Calculated properties

crystal; system; method; minimum bond distance r_min(N–N) [angstrom]; d_max(N–N) [angstrom]
gaseous 1,3-diisopropyltriazene (Htriaz); N atom (bonded to 2 N), isolated molecular species; r2SCAN+rVV10; 1.25; 1.34